r²SCAN+rVV10 on rescaled rev-vdW-DF2 geometries gives Pd in place of one Ti atom 4.2 Å below the TiN(100) surface (remark: the same calculation in rev-vdW-DF2 missed its lab check on pure metals) a formation energy of substitutional Pd on the Ti site (referenced to the elemental solids) of 6.28 eV.
G0W0@ωB97X-D3(BJ)//ωB97X-D3(BJ) gives gaseous ZnCl(NC4H8) (name: chloro(pyrrolidino)zinc) (remark: not checked against measurements) an ionisation energy of occupied level 2, counted from the highest, degenerate levels grouped of 11.5 eV, an ionisation energy of occupied level 3, counted from the highest, degenerate levels grouped of 11.5 eV, an ionisation energy of occupied level 4, counted from the highest, degenerate levels grouped of 11.8 eV, an ionisation energy of occupied level 5, counted from the highest, degenerate levels grouped of 12.3 eV, an ionisation energy of occupied level 6, counted from the highest, degenerate levels grouped of 13.0 eV and an ionisation energy of occupied level 7, counted from the highest, degenerate levels grouped of 13.2 eV.
r²SCAN+rVV10 predicts that a gain peak (mostly the O-H stretch of OH bonded to Si) in the infrared difference spectrum (after less before, reacting groups only, field normal to the surface, 20 cm-1 line width) of the step H2O(g) → OH* + H* (at the two atoms of one dimer (bare Si and bare Si)) on Si(001)-2×1 surface without adsorbates (2.4 nm² cell) (remark: not checked against measurements; the product may have lower forms) has a per-cell gain in infrared absorption intensity, given as that of one equally tall line of 15 km/mol.
r²SCAN+rVV10 predicts that a free-standing (101) film of 6 cation layers cut from tetragonal (P42/nmc) HfO2 (indexed on a 3.6 × 3.6 × 5.2 Å cell, with 2 H2O taken up on each face, doped with 1 La for Hf and 1 interstitial H per 45 Å² cell, dopants in the second cation layer at the face with the lower vacuum level before doping) (remark: this method missed its lab check; the doped film is only metastable) has an energy of segregation from the slab's innermost layers (negative when energetically favourable) of -0.191 eV per La.
LAK ΔSCF on r²SCAN geometries gives an O atom (neighbours Zn at 1.90 Å (which has 4 O), Zn at 1.98 Å (4 O), Zn at 2.04 Å (4 O), Zn at 2.05 Å (5 O)) in amorphous In-Zn-O with In:Zn = 1:3 (defect-free, quenched sample 5) (remark: not checked against measurements; a learned potential made the glass) a XPS chemical shift ΔEb of the O 1s level relative to its mean in the defect-free film of -0.24 eV.
DD-PBE0 on r²SCAN geometries gives an extra Rh atom in hydrogenated amorphous carbon (a-C:H) with 36% H (charge 0, mean over cells' lowest sites) (remark: not checked against measurements; the glass is a bond-switching model; the glass settled further in some cells) a solution energy relative to an isolated Rh atom of -3.15 eV.
DFT-r2SCAN predicts that N incorporated on the O sublattice neighboring an interstitial H atom in hafnon (HfSiO4) (in its lowest form at each charge) (remark: not checked against measurements) has a minimum principal component of the elastic dipole tensor, charge state +2, Fermi level at the valence band maximum (positive for expansion) of 1.3 eV, a median eigenvalue of Pij for q = +2 and EF = Ev (positive = lattice expansion) of 7.5 eV and a highest principal component of the elastic dipole tensor, P_max (charge state +2, Fermi level at the valence band maximum, positive for expansion of the host) of 11.9 eV.
BEEF-vdW on rev-vdW-DF2 geometries gives an ordered monolayer of the phosphonic acid C11H25O3P (R-PO(OH)2 → RPO3H* + ½ H2, R = undecyl) on (111) face of bare aluminum (remark: this kind of calculation missed its lab check) a coverage Γ of lowest E per molecule (tested at 3.63, 4.15 and 4.84) of 3.63 molecules/nm².